With DFT-r2SCAN, we obtain for Au2GaMg (space group P6_3/mmc) an E_form of -0.44 eV atom⁻¹.
With r2SCAN+U, we obtain for RbNpO3 (space group Pm-3m) an E_form of -2.90 eV atom⁻¹.
Calculations on Ge2LaMnPd (space group I-4m2) with DFT-r2SCAN yield an E_form of -0.80 eV atom⁻¹.
Calculations on Mo4TaTi2W2 (space group C2/m) with DFT-r2SCAN yield an E_form of -0.12 eV atom⁻¹.